Computed values

When the (100) surface of Na3VBr6 in C2 (10.1 Å film) is calculated with PET-OMat-S (machine-learned potential) (remark: doubtful: the cells may differ in a second way, such as a distortion that only some of them made, so their differences needn't come from the stated change), the surface formation energy is 0.1 J/m2.
When Br substituting for S (site 1 of 4) in TiMo3S4Se4 in P3m1 (1 in 16) is calculated with r2SCAN+D3(BJ), the electronic DOS in a window of about ±0.4 eV centered on the Fermi energy is 0.246 states/eV per atom.